rhombohedral TaVTe2 (R-3m)
functional: SevenNet-l3i5 (machine-learned potential)
remark: doubtful: it relaxed to a cell whose proportions differ from the given one's by over 8%
ΔHf: 0.17 eV per atom